r2SCAN+rVV10 gives Co substituting for Cu (site 1 of 2) in Pt3Cu4 in R3 (1 in 16) a D(E) averaged from about 0.4 eV below to about 0.4 eV above E$_F$ of 0.614 states/eV per atom, a spin polarisation of the electronic states near the Fermi level of -7.71 %, a net spin magnetization integrated over the cell of 2.946 μB and a highest spin magnetic moment among all atomic sites of 2.126 μB.
SevenNet-l3i5 (machine-learned potential) gives neutral hafnium on the nickel site (Hf$_{Ni}$) in cubic Ni$_4$PtHf in F$\bar{4}$3m (24-site supercell, all Δμ = 0 relative to the elemental phases) a ΔE$_f$ of 0.13 eV.
GGA-PBEsol predicts that the (010) facet of orthorhombic HgCd$_2$O$_3$ in Imm2 (slab thickness = 21.7 Å) has an E$_{vac}$ − E$_{CBM}$ of 5.73 eV.
HSE gives the (100) facet of tetragonal AlCu$_2$BS$_4$ in I$\bar{4}$ (slab thickness = 5.1 Å) an average nearest-neighbour interatomic distance of 2.056 Å, a height difference between the highest and lowest nuclei in the film of 4.125 Å and a closest atom–atom distance of 1.888 Å.
HSE gives the (100) facet of tetragonal Ni$_2$RhFe in I4/mmm (slab thickness = 5.3 Å) a work function φ of 4.44 eV.
TM gives a neutral cesium-site vacancy (V$_{Cs}$) in rhombohedral LaCsTe$_2$ in R$\bar{3}$m (28-site supercell, all Δμ = 0 relative to the elemental phases) (remark: doubtful: it includes the strain energy of another functional's geometry) a ΔE$_f$ of 3.21 eV.
PET-OMat-S (machine-learned potential) predicts that Ba2Mn2Rh2As3P in C2 has a transverse sound velocity v$_t$ of the polycrystalline aggregate of 2.171 km/s and a Debye temperature from elastic constants of 259.0 K.
GGA-PBEsol gives cubic AuBa$_2$P in Fm$\bar{3}$m (remark: without LO-TO splitting) a highest-frequency Γ mode without LO–TO splitting of 145 cm-1.
GGA-PBEsol predicts that substitutional tin on the tantalum site (Sn$_{Ta}$) in L12 Rh$_3$Ta (1 of 8 replaced) has a D(E) averaged from about 0.4 eV below to about 0.4 eV above E$_F$ of 0.650 states/eV per atom.
r²SCAN gives substitutional hafnium on the titanium site (Hf$_{Ti}$) (12-fold site) in hexagonal Ga$_2$Ti$_6$P in P$\bar{6}$2m (1 of 18 replaced) a ΔE$_{sub}$ of 0.45 eV.
r²SCAN gives substitutional scandium on the yttrium site (Sc$_{Y}$) (site 3 of 4) in orthorhombic Sn$_8$CuY$_4$ in Pmm2 (1 of 8 replaced) a ΔE$_{sub}$ of 0.60 eV.
GGA-PBEsol gives Ti4InSiC2 in P-6m2 a lowest q = 0 optical phonon frequency ν$_{opt}$ (minus sign if imaginary) of 83.42 cm-1.